## layered hexagonal scandium mononitride
DFT (LDA) results
polycrystalline shear modulus in the Voigt-Reuss-Hill approximation: 73.51 GPa
E_Hill: 194.4 GPa
ν_VRH: 0.322
longitudinal wave speed cL in a polycrystal: 8.572 km/s
transverse sound velocity vt of the polycrystalline aggregate: 4.390 km/s

## hexagonal CrNbVN3 (chromium niobium vanadium nitride) [P-62m]
PET-OMat-S (machine-learned potential) results
polycrystalline shear modulus in the Voigt-Reuss-Hill approximation: 129.7 GPa
E_Hill: 335.9 GPa
maximum zone-centre phonon frequency ω_max of the modelled cell: 668.5 1/cm
energy relative to the P-6 ordering: -5.356 meV per atom
ν_VRH: 0.295
longitudinal wave speed cL in a polycrystal: 8.261 km/s